Simulation summary

With r²SCAN, we obtain for VRu3Te6 (R-3) (remark: doubtful: the cell and its end members may not have kept one structure) a mixing energy relative to Ru<sub>2</sub>Te<sub>3</sub> and V<sub>2</sub>Te<sub>3</sub> in the R-3 structure of -18.66 meV atom⁻¹.